DFT results

According to PBE+D3(BJ), ordered W<sub>0.75</sub>Mo<sub>0.25</sub>S<sub>2</sub> (P-6m2, hexagonal) has a mean electron effective mass of 0.56 m_e.
At the rev-vdW-DF2 level, realgar (AsS) (P21/c) (+5.4% shear strain between [010] and [001]) shows a mean electron effective mass of 0.75 m_e.